Simulation summary

tetragonal Hf2Ta2Cu2Ge2Si4SeS (P4mm) by r2SCAN -> density 9.17 g/cm³, energy above competing phases 47 meV/atom, cohesive energy 5.53 eV/atom, states at Fermi level 0.16 per eV per atom
tetragonal VCuSi (P4/nmm) by r2SCAN -> density 6.30 g/cm³, cohesive energy 4.73 eV/atom, states at Fermi level 0.192 per eV per atom
MgBeI4 (I222) by r2SCAN+rVV10 -> density 3.95 g/cm³, energy above competing phases 57 meV/atom, cohesive energy 2.80 eV/atom
triclinic Mg8Nb7O24(PO4) (P1) by r2SCANh -> density 4.00 g/cm³, energy above competing phases 57 meV/atom
monoclinic Mg3HfTi5O3N6 (C2/m) by r2SCAN -> density 5.88 g/cm³, energy above competing phases 35 meV/atom, cohesive energy 6.26 eV/atom, states at Fermi level 0.23 per eV per atom
orthorhombic Li3Au5 (Cmmm) by r2SCAN -> density 13.32 g/cm³, energy above competing phases -7 meV/atom, cohesive energy 3.19 eV/atom, states at Fermi level 0.23 per eV per atom
Y2CClF (P321) by r2SCAN+rVV10 -> density 4.24 g/cm³, energy above competing phases 60 meV/atom, cohesive energy 5.97 eV/atom
Ta37Se30 (Pm) by r2SCAN+rVV10 -> density 11.09 g/cm³, energy above competing phases 33 meV/atom, cohesive energy 6.47 eV/atom
tetragonal PrCuAl3 (I4mm) by r2SCAN -> density 4.96 g/cm³, energy above competing phases -28 meV/atom, states at Fermi level 0.25 per eV per atom
monoclinic V3Te4 (C2/m) by r2SCAN+rVV10 -> density 6.59 g/cm³, energy above competing phases 0 meV/atom, cohesive energy 4.14 eV/atom, states at Fermi level 0.18 per eV per atom
Pb2HfO6 (Pbcn) by r2SCAN+rVV10 -> density 9.74 g/cm³, energy above competing phases 19 meV/atom, cohesive energy 5.29 eV/atom
monoclinic V5O9 (C2/m) by r2SCAN -> density 4.29 g/cm³, energy above competing phases 88 meV/atom, cohesive energy 6.08 eV/atom, states at Fermi level 0.34 per eV per atom